DFT results

Calculations on a surface Ru atom (bonded to 9 Ru, and to C of the adsorbate; 1.2 Å below the adsorbate-free surface's top heavy atom) beside intact adsorbed thiophene on Ru(0001)-(2×2) with 0.25 ML of O in hcp sites (θ = 0.99 nm⁻²) with r2SCAN+rVV10 (remark: partly dissociated, with a bond stretched by over 18%; a bond of the surface opens) yield a smallest bond length d(Ru–Ru) of 2.59 angstrom, a maximum bond distance r_max(Ru–Ru) of 2.77 angstrom and a d(Ru–C_ads) of 2.16 angstrom. Calculations on the reaction SiCl2SiCl3* → SiCl3* + SiCl2* on Si-terminated NiSi2(111) with rev-vdW-DF2 (remark: further bonds break past the saddle) yield a transition-state Si–Si bond length for the bond being broken of 2.88 angstrom, a ν‡ (magnitude of the imaginary frequency, fixed slab) of 24 cm^-1, a net QTAIM charge on the adsorbate in the transition state of -0.42 e and a zero-point energy correction to the forward activation energy of -0.04 eV. With r2SCAN, we obtain for an O atom (bonded to 1 In, 1 Ga and 1 Zn; 3.05 Å from the defect) at an O vacancy (charge +2; the missing O was bonded to 1 In, 1 Ga and 1 Zn; nearest metals Zn at 2.4 Å, In at 2.5 Å, Ga at 2.8 Å, Zn at 3.1 Å and Zn at 3.3 Å) in amorphous In-Ga-Zn-O (In:Ga:Zn = 1:3:2) (remark: not checked against measurements; a learned potential made the glass; without the cell's charged background, about 0.2 eV higher per unit of positive charge; with the core hole its sign may differ) a ΔEB(O 1s, initial state) with respect to the pristine-film O average of -0.06 eV and an initial-state O 1s core-level shift (CLS) from the same atom's binding energy in the pristine structure of 0.01 eV. Calculations on F on O's site in a stack of amorphous Al2O3 between W(110) electrodes with 6.2 more O per nm² (1.8 Å from the terminating plane of the electrode at interface 1, local bonding 1 Al + 3 W, density per area 8.8×10¹³ cm⁻²) with r2SCAN (remark: one site in one model; the defect moves or rebonds away from this site) yield a defect-induced gain in Bader electrons of the electrode of 0.47, a d(F–Al), shortest bond of the F atom of 1.81 angstrom and a charge state of the F atom by Bader charge partitioning of -0.86 e. Calculations on a vacancy of Ge in diamond-cubic Ge (space group Fd-3m) (at the measured lattice, charge -1, spin 1/2, about Cs symmetry, nucleus: Ge with 4 Ge at 2.45 to 2.49 Å, 2.49 Å from the atom with the most spin) with DD-PBE0 on HSE06 geometries (remark: probably depends on the cell's size; sensitive to the k-mesh; the isotropic part lacks core polarization) yield an isotropic ⁷³Ge hyperfine constant of -6.61 MHz and a ⁷³Ge dipolar hyperfine constant T (A∥ = a_iso + 2T) of -0.99 MHz. With RPBE//rev-vdW-DF2, we obtain for the reaction Mo(CH3NCH2)(N(CH3)2)3* → Mo(N(CH3)2)3* + CH3NCH2* on Mo/N-terminated β-Mo2N(001) an activation energy (Ea) relative to the adsorbed reactant state of 0.41 eV. With HSE06 (relaxed in HSE06), we obtain for the N_O defect in a-In-Zn-O (In/Zn = 1/2) (at an O site with original Zn–O bonds of 2.02 and 2.04 Å and In–O bonds of 2.09 and 2.16 Å) (remark: a learned potential made the glass; not checked against measurements, and a related check on crystals missed; one site in one model) an effective Hubbard correlation energy U of the defect of -0.18 eV. With r2SCAN with semicore states, we obtain for a Ga atom (bonded to 5 O at 1.90 to 2.01 Å) in non-crystalline InGaZnO4 (defect-free quenched configuration #4) (remark: such values missed their lab check; a learned potential made the glass; the sign means little, as η is near 1) a nuclear quadrupole coupling constant C_Q of ⁷¹Ga of 9.9 MHz. Calculations on a slab model of the orthorhombic Pca21 ZrO2 (011) surface (free-standing, 8 cation layers) ([001] polar axis, adsorbate-free, equilibrium in-plane lattice, areas and face polarity taken before relaxation) with HSE06 on r2SCAN+rVV10 geometries (remark: not checked against measurements) yield a relative energy of the parent bulk polymorph, referenced to bulk monoclinic P21/c of 62.7 meV per cation. Calculations on the transition state for the gas-phase protolysis reaction Al(CH3)2Cl + HCOOH → Al(HCOO)(CH3)2 + HCl (on the singlet potential energy surface) with ωB97X-D3(BJ) yield a d(H–Cl) of the forming bond of 1.30 angstrom and a Mayer bond order of the forming H-Cl bond of 0.91. Calculations on monoclinic AuAl (space group P2_1/m, No. 11) (Al-rich by 0.2 at.%, β = 92°) with RPBE + dilute-defect thermodynamics (remark: the same calculation in r2SCAN missed its lab check on diffusion in compounds) yield an apparent activation energy of b-axis diffusion at 300 °C, Al vacancy mechanism, formation plus migration of 1.63 eV and an effective activation energy for diffusion via Au interstitials along the b axis at 300 °C (formation + migration) of 2.38 eV. Calculations on SnO2 anatase (I41/amd, cell relaxed at zero pressure) with r2SCAN+rVV10 (remark: not checked against measurements) yield an average distance from Sn to its bonded neighbors of 2.059 angstrom, a shortest Sn bond length of 2.051 angstrom, an effective CN of Sn atoms of 6, a largest deviation of Sn from its ideal lattice site of 0.00 angstrom and a largest deviation of O from its ideal lattice site of 0.04 angstrom. Calculations on pseudomorphic W/Pt(110) with r2SCAN+rVV10 (remark: this method missed its lab check on wetting; the slab's magnetism may be an artefact) yield a ΔE per atom for adding monolayer 1 from unstrained bulk metal (< 0 for wetting) of 0.38 eV, a change in surface energy on adding the first monolayer, relative to the bulk metal of 0.56 J/m2 and a mean adatom binding energy in the first ML, gas-phase atom reference (positive = bound) of 7.97 eV. Calculations on ZB AlN containing 25% zinc and 25% titanium (cation basis) (no applied stress, one SQS realization with cell contents Al24Zn12Ti12N48) with r2SCAN+rVV10 yield a Q_Bader(Al), mean of 2.49 e, a Q_Bader(Ti), mean of 2.02 e, a Q_Bader(Zn), mean of 1.09 e and a Q_Bader(N), mean of -2.02 e. Calculations on a freestanding (110)-oriented tetragonal Hf0.5Zr0.5O2 (P42/nmc) thin film with a thickness of 6 cation layers (top and bottom each with 2 NH instead of O per 26 Å² cell, alternating atomic layers of Hf and Zr, (hkl) in the 3.6 × 3.6 × 5.2 Å setting) with HSE06 on r2SCAN+rVV10 geometries (remark: not checked against measurements; it may have no barrier to the lower form; sensitive to the arrangement of H; only metastable; the k-mesh can miss a band edge) yield an IP (average of both sides) of 5.98 eV, a mean electron affinity of the two faces of 1.77 eV and a calculated bandgap energy (counting any surface states) of 4.2 eV. With ωB97M(2)//PBE0-D3(BJ), we obtain for the gas-phase reaction SiMeCl3 + NH3 → SiCl3(NH2) + CH4 an enthalpy of reaction at 298 K of -54.4 kJ mol⁻¹.